Within r²SCAN+U, PrCuO3 (#167) is found to have a density of 7.39 g/cm³ and an energy above competing phases of 24 meV/atom.

Within r²SCAN, Cd3Be2O5 (#6) is found to have a volume of 10.7 Å³/atom.

Within r²SCAN, Mn2Ni2GeSb (#122) is found to have a density of 7.40 g/cm³, an energy above competing phases of 58 meV/atom, a cohesive energy of 4.00 eV/atom and a states at Fermi level of 0.40 per eV per atom.

Within r²SCAN+rVV10, Ir2B (#59) (without spin polarization) is found to have a volume of 12.3 Å³/atom.

Within r²SCAN, Sr4FeCuZn2Ge4 (#156) is found to have a largest atomic moment of 3.01 μB, a magnetisation of 0.00 T, a size of the spin polarisation at Fermi level of 0.00 % and a lead of parallel spins over the best other order of -129 meV per magnetic atom.

Co5Pd3 (#166) was studied in r²SCAN, where its volume equals 12.6 Å³/atom.

Li12AgTi5Si6O29 (P4mm) was studied in r²SCAN, where its formation energy equals -2.79 eV/atom.

Within r²SCAN+rVV10, La3MoS6 (P21/c) is found to have a largest atomic moment of 1.51 μB, a magnetisation of 0.00 T and a lead of parallel spins over the best other order of -135 meV per magnetic atom.